Relaxed structures from a DFT study of the aqueous cleavage of the Si-O bond of Si(OH)3-OH by water; no further explicit waters

They can include metastable forms and fragments. Learned potentials proposed many of the starting structures.

The reactants' complex (6 H, 5 O and 1 Si atoms, singlet), relaxed in B3LYP-D4 in a continuum of water:
12
pbc="F F F"
O 0.655 -1.404 1.227
Si 0.937 -0.384 -0.025
O 0.465 -1.309 -1.294
O 0.15 1.033 0.084
O 2.504 0.086 -0.123
O -2.538 0.905 0.117
H 0.829 -1.085 2.125
H 0.537 -0.935 -2.185
H -0.844 1.018 0.102
H 3.187 -0.6 -0.176
H -2.936 1.267 -0.69
H -2.946 1.409 0.839

The products' complex (6 H, 5 O and 1 Si atoms, singlet), relaxed in B3LYP-D4 in a continuum of water:
12
pbc="F F F"
O -0.05 1.897 -0.012
Si 0.643 0.525 -0.581
O 0.584 -0.723 0.456
O -0.215 0.291 -1.958
O -1.826 -1.416 1.427
O 2.252 0.685 -0.855
H 0.263 2.255 0.831
H -0.298 -0.997 0.823
H 0.013 -0.469 -2.515
H -1.981 -1.051 2.313
H -1.934 -2.375 1.535
H 2.547 1.377 -1.465

An intermediate (6 H, 5 O and 1 Si atoms, singlet), relaxed in B3LYP-D4 in a continuum of water:
12
pbc="F F F"
O -0.611 0.853 1.557
Si -0.165 0.316 0.036
O 1.425 0.951 0.187
O -0.413 1.11 -1.416
O -1.605 -0.609 -0.133
O 0.702 -1.357 -0.016
H -1.504 0.583 1.815
H 1.8 0.906 1.077
H 0.311 1.705 -1.661
H -1.839 -0.837 -1.043
H 0.237 -2.179 -0.249
H 1.662 -1.442 -0.154
